Computed values

tetragonal Ag2CuSiTe4 (I-4) / r²SCAN+rVV10 / CIE L*: 57 / CIELAB a*: 1 / b* value: -4 / C* (CIELAB color): 4
orthorhombic Ba5SrMg6 (Immm) / DFT (r2SCAN) / CIE L*: 79 / CIELAB a*: -5 / b* value: 2 / C* (CIELAB color): 5
tetragonal Ba2Ag3SnBi4 (P-4m2) / r²SCAN+rVV10 / CIE L*: 78 / CIELAB a*: -3 / b* value: 3 / C* (CIELAB color): 4
tetragonal In2GeTe4 (I-42m) / r²SCAN+rVV10 / CIE L*: 67 / CIELAB a*: -3 / b* value: -2 / C* (CIELAB color): 4
tetragonal MgZr4 (I4/m) / DFT (r2SCAN) / CIE L*: 81 / CIELAB a*: 1 / b* value: 4 / C* (CIELAB color): 4
tetragonal Cu15Ga4Si (P4/mmm) / DFT (r2SCAN) / CIE L*: 86 / CIELAB a*: -3 / b* value: 6 / C* (CIELAB color): 7
orthorhombic Mg2PdPt (Cmmm) / DFT (r2SCAN) / CIE L*: 83 / CIELAB a*: 4 / b* value: 3 / C* (CIELAB color): 4
orthorhombic Sc6NiPd5 (Immm) / DFT (r2SCAN) / CIE L*: 71 / CIELAB a*: 0.00 / b* value: 23 / C* (CIELAB color): 23